Task: estimate the PBEsol result for monoclinic Ca1 O8 P2 Ti1 (space group C2/m) (+3.6% biaxial strain in the (100) plane, other dimensions held).
Answer: median ħω of optical transitions 7.653 eV and direction-averaged in-plane stress σip (positive for tension) 6.937 GPa

Q: What does PBEsol+SOC give for orthorhombic Fe2 Ni1 Sn3 (space group Cmmm)?
A: The magnetic moment per atom is 0.51 μB/atom.

Q: What does LDA give for a two-dimensional (2D) nanosheet of Br2 Cd1 (+2% uniaxial strain in its plane, at right angles to a shortest lattice vector)?
A: The calculated energy band gap is 3.26 eV.

Task: estimate the PBEsol result for tetragonal Co1 Mn2 Mo6 Ni3 (space group P4mm).
Answer: volume 12.9 Å^3/atom